First-principles data

Compound & Space group & System & Functional & Remark & Result \\
\hline
Y2Zr2GaSb & I4mm & - & r²SCAN & - & electrons per atom (filled shells, Ga 4p) 2.6; band centre from the Fermi level (filled shells, Ga 4p) -1.55 eV; electrons per atom (filled shells, Sb 5s) 1.5; band centre from the Fermi level (filled shells, Sb 5s) -10.09 eV; electrons per atom (filled shells, Sb 5p) 3.8; band centre from the Fermi level (filled shells, Sb 5p) -3.36 eV \\
La$_2$ScIr$_3$Ge$_4$ & #115 & Mössbauer hyperfine parameters of 193Ir & r²SCAN & - & mean isomer shift against Ir metal 0.36 mm/s \\
Mn$_2$CoNi$_2$PtAl$_2$ & #115 & - & r²SCAN & - & volume 12.7 Å³ per atom \\
CsPaSe$_2$ & #11 & - & r²SCAN+rVV10 & - & sizes of spin moments (with spin-orbit coupling, Pa) 1.25 μB; net spin moment (with spin-orbit coupling) 1.94 μB per formula unit \\
Y$_2$ScHfP$_4$ & #10 & - & r²SCAN & metallic, and in good metals electrons carry most of the heat & bulk over shear modulus 1.42; longitudinal sound speed 6.24 km/s; transverse sound speed 3.76 km/s; mean sound speed 4.16 km/s; Debye temperature 453 K; minimum lattice thermal conductivity 1.0 W/(m K) \\
Sr3RuN3 & Cmcm & - & HSE06 & - & computed least direct gap 0.93 eV \\
BaAu$_5$In & #166 & - & r²SCAN & - & nearest neighbours (Au–In) 2.69 Å; nearest neighbours (Au–Au) 2.83 Å; nearest neighbours (Ba–Au) 3.27 Å \\
Zn$_6$Al & #125 & - & r²SCAN & - & resistivity times mean free path along worst axis 11.2 ×10⁻¹⁶ Ω m² \\